DFT results

Compound, Symmetry, System, Theory, Remark, Result, measured
AlGa3Sb4, P3m1, at 2 GPa, r2SCAN0, -, calculated smallest direct gap 1.700 eV, -
GeSi, "Pm, No. 6", -1.6% uniaxial strain along [010], GFN1-xTB (tight binding), -, strain-induced change in total energy 2.148 meV/atom; longitudinal stress in uniaxial tension (+) or compression (−) -1.879 GPa, -
rock-salt PbSe, Fm-3m, -, r2SCAN+rVV10, without LO-TO splitting, maximum zone-center phonon frequency (no LO-TO splitting) 53 1/cm, "zone-centre TO phonon = 44 cm⁻¹ (NaCl type, 77 K)"
B1 aluminum monophosphide, -, -, PET-OMat-S (machine-learned potential), -, formation enthalpy -0.3 eV per atom, AlP (F-43m): formation enthalpy = -39.8 kcal/mol (298 K)
Br2H2K2Zn, "P4/mmm, No. 123", -, PBE+D3, -, harmonic average of the effective mass of holes over crystal directions 0.746 mₑ, -
SiSn, "P63/mmc, No. 194", -, r2SCAN+D3(BJ)-ATM, -, bulk modulus K 71 GPa, -
CdCl4Mg, "I-4, No. 82", -, DFT-PBEsol, -, formation enthalpy -1.4 eV per atom, -
HgPt, "P4/mmm, No. 123", -, DFT-PBE, -, bulk modulus K 147 GPa, -